Simulation summary

When NaCsSeF6 (P312) (+2% biaxial strain parallel to (0001)) is calculated with HSE06+BSE, the binding energy of the lowest direct exciton is 2.447 eV, the energy of the lowest bright exciton is 3.359 eV and the refractive index at 589 nm with excitons is 1.627.

When MgCaO2 (magnesium calcium oxide) (Pmmn) (with the lattice vectors of MgCdO2) is calculated with HSE06+BSE, the binding energy of the lowest direct exciton is 0.674 eV and the refractive index at 589 nm with excitons is 1.886.

When Cs3FCl2 (P-3m1) is calculated with HSE06+BSE, the binding energy of the lowest direct exciton is 1.012 eV, the energy of the lowest bright exciton is 5.285 eV and the refractive index at 589 nm with excitons is 1.695.

When Mg2HfO4 (magnesium hafnium oxide) (Imma) is calculated with HSE06+BSE, the binding energy of the lowest direct exciton is 1.069 eV, the energy of the lowest bright exciton is 5.200 eV and the refractive index at 589 nm with excitons is 1.871.

When Ba3SrNb2O9 (barium strontium niobium oxide) (P-3m1) ((0001) plane strained biaxially by +2.4%, remaining dimensions unchanged) is calculated with HSE06+BSE, the binding energy of the lowest direct exciton is 0.742 eV, the energy of the lowest bright exciton is 3.807 eV and the refractive index at 589 nm with excitons is 2.192.

When zinc metagermanate (Amm2) is calculated with G0W0+BSE, the binding energy of the lowest direct exciton is 0.525 eV and the refractive index at 589 nm with excitons is 1.745.

When zircon-type ScVO4 (I41/amd) (at 6 GPa) is calculated with HSE06+BSE, the binding energy of the lowest direct exciton is 0.465 eV and the refractive index at 589 nm with excitons is 2.314.

We ran HSE06+BSE on calcium pyroantimonate (C2/m) and found that its binding energy of the lowest direct exciton is 1.197 eV, its energy of the lowest bright exciton is 3.507 eV and its refractive index at 589 nm with excitons is 1.885.

When CsB2NbO6 (R-3m) is calculated with G0W0+BSE, the binding energy of the lowest direct exciton is 1.185 eV and the refractive index at 589 nm with excitons is 1.862.

We ran HSE06+BSE on BaSrCaSeO6 (F-43m) and found that its binding energy of the lowest direct exciton is 1.050 eV and its refractive index at 589 nm with excitons is 1.978.

We ran HSE06+BSE on LiCsGeF6 (P312) (+3% biaxial strain parallel to (0001)) and found that its binding energy of the lowest direct exciton is 3.074 eV, its energy of the lowest bright exciton is 6.348 eV and its refractive index at 589 nm with excitons is 1.461.

When aluminium niobate (I-4m2) (+1% biaxial strain parallel to (001)) is calculated with HSE06+BSE, the binding energy of the lowest direct exciton is 0.536 eV, the energy of the lowest bright exciton is 2.701 eV and the refractive index at 589 nm with excitons is 2.304.

When scheelite-type strontium tungsten oxide (uniaxially strained by +1.5% along [110]) is calculated with HSE06+BSE, the binding energy of the lowest direct exciton is 1.797 eV, the energy of the lowest bright exciton is 4.583 eV and the refractive index at 589 nm with excitons is 1.946. Measurements on unstrained SrWO4 (scheelite, I41/a) find a refractive index of 1.8947 (single crystal, at 589.3 nm, in the basal plane, minimum deviation prism).

When NaLiSrBr4 (sodium lithium strontium bromide) (Cm) is calculated with HSE06+BSE, the binding energy of the lowest direct exciton is 0.645 eV, the energy of the lowest bright exciton is 4.819 eV and the refractive index at 589 nm with excitons is 1.866.

When Mg3ZnO4 (I-42m) is calculated with HSE06+BSE, the binding energy of the lowest direct exciton is 0.529 eV, the energy of the lowest bright exciton is 3.958 eV and the refractive index at 589 nm with excitons is 1.831.

We ran HSE06+BSE on AlCuCOCl4 (P-1) (uniaxially strained by +1% along [100]) and found that its binding energy of the lowest direct exciton is 3.178 eV and its energy of the lowest bright exciton is 2.456 eV.